Calculated properties

HSE06 hybrid DFT run on orthorhombic Ga2Cu3Pd3 (Pmmm) finished: lowest optical phonon at the zone centre (negative if imaginary) = 90.11 cm⁻¹
DFT (PBEsol) run on MnTaMoIr (F-43m) finished: lowest optical phonon at the zone centre (negative if imaginary) = 154.4 cm⁻¹
DFT (PBEsol) run on trigonal GaIn6Sr2 (P-3m1) finished: lowest optical phonon at the zone centre (negative if imaginary) = 31.20 cm⁻¹
PET-OMat-S (machine-learned potential) run on trigonal Ga2NiIr3 (P-3m1) finished: lowest optical phonon at the zone centre (negative if imaginary) = 95.76 cm⁻¹
DFT (PBEsol) run on Ti5Mg3 (Cmmm) finished: lowest optical phonon at the zone centre (negative if imaginary) = 67.57 cm⁻¹
MACE-MPA-0 (machine-learned potential) run on Al3AuO6 (P-1) finished: lowest optical phonon at the zone centre (negative if imaginary) = 101.5 cm⁻¹
PET-OMAD-S (machine-learned potential) run on tetragonal TlIn4Sc5 (P4/mmm) finished: lowest optical phonon at the zone centre (negative if imaginary) = 40.10 cm⁻¹
DFT (PBEsol) run on VPd5Si (P4/mmm) finished: lowest optical phonon at the zone centre (negative if imaginary) = 103.5 cm⁻¹
HSE06+D3 run on tetragonal carbon dioxide (P42/mnm), under 4 GPa pressure finished: lowest optical phonon at the zone centre (negative if imaginary) = 134.6 cm⁻¹
r2SCAN meta-GGA run on Ni2SiGe (Fm-3m), at 4 GPa finished: lowest optical phonon at the zone centre (negative if imaginary) = 137.5 cm⁻¹
PET-OMat-S (machine-learned potential) run on hexagonal Co3NbB2 (P6/mmm) finished: lowest optical phonon at the zone centre (negative if imaginary) = 109.9 cm⁻¹
PET-OMAD-S (machine-learned potential) run on tetragonal GaZr4Si (I422) finished: lowest optical phonon at the zone centre (negative if imaginary) = 111.3 cm⁻¹